DFT results

With HSE06@PBE, we obtain for monoclinic Ge5 Se2 Sn1 Te4 [Cm, No. 8] (ε = +2% along [001], all other strain components zero) a calculated band gap of 0.74 eV.